crystal & symmetry & case & method & remark & surface energy per unit area [J m-2] \\
\hline
Ca1 Mg1 N4 W2 & P$\bar{3}$m1, No. 164 & (10$\bar{1}$0)-oriented surface & r2SCAN+rVV10 & - & 2.68 \\
As1 Se2 Tl1 Zr2 & R$\bar{3}$m, No. 166 & (0001)-oriented surface & r2SCAN+rVV10 & - & 0.36 \\
Bi1 C1 La3 & Pnma, No. 62 & (112)-oriented surface & DFT-r2SCAN & - & 0.71 \\
N20 Zr19 & R3m, No. 160 & (10$\bar{1}$1)-oriented surface & DFT-r2SCAN & - & 1.96 \\
Bi5 Gd1 Ge5 Mn1 Te15 & Cm, No. 8 & (203)-oriented surface & r2SCAN+rVV10 & - & 0.42 \\
C16 P1 Si15 & Pm, No. 6 & (110)-oriented surface & DFT-r2SCAN & - & 2.29 \\
C9 N10 Ta17 & C2/m, No. 12 & (010)-oriented surface & DFT-r2SCAN & - & 1.52 \\
La3 O13 Si4 Y1 & P$\bar{1}$, No. 2 & (001)-oriented surface & DFT-r2SCAN & - & 0.77 \\
B6 Ga1 Ge2 Ni20 & Fm$\bar{3}$m, No. 225 & (111)-oriented surface, no spin & DFT-r2SCAN & - & 2.01 \\
Mg4Zn3O7 & P63 & (12-30) surface & DFT-r2SCAN & - & 1.32 \\
CsSc4SnO2Te2 & P-3m1 & (0001) surface & DFT-r2SCAN & - & 0.12 \\
Co1 Fe4 & I4/mmm, No. 139 & (215)-oriented surface & DFT-r2SCAN & - & 2.79 \\
MnSn3O8 & Cmmm & (116) surface & r2SCAN+rVV10 & - & 1.87 \\
Cl1 O15 Pt7 Rh1 & R3, No. 146 & (10$\bar{1}$1)-oriented surface & DFT-r2SCAN & - & 1.06 \\
La5 N1 Se4 & P$\bar{1}$, No. 2 & (103)-oriented surface & DFT-r2SCAN & - & 0.57 \\
Ir2 La2 O1 & Fd$\bar{3}$m, No. 227 & (111)-oriented surface & DFT-r2SCAN & - & 1.21 \\
Au3 Te4 Tl4 & C2/m, No. 12 & (11$\bar{1}$)-oriented surface & r2SCAN+rVV10 & - & 0.36 \\
Al1 Mo1 O4 Zn1 & R3m, No. 160 & (10$\bar{1}$4)-oriented surface & DFT-r2SCAN & may be polar & 1.78 \\
Cu2Nb7TcO20F & Cm & (20-1) surface & DFT-r2SCAN & - & 0.89 \\
TlCaF$_5$·H$_2$O & Cm, No. 8 & (11$\bar{1}$)-oriented surface & r2SCAN+rVV10 & may be polar & 0.48 \\
Si1 Zr2 & I4/mcm, No. 140 & (001)-oriented surface & DFT-r2SCAN & - & 2.12 \\
Al3 O8 Zn3 & R$\bar{3}$m, No. 166 & (11$\bar{2}$3)-oriented surface & DFT-r2SCAN & - & 1.53 \\
Hg2 Se3 Zn1 & Cc, No. 9 & (010)-oriented surface & r2SCAN+rVV10 & - & 0.37 \\
B6 Ba1 C3 La2 Ni6 & I4/mmm, No. 139 & (001)-oriented surface, no spin & DFT-r2SCAN & - & 1.28 \\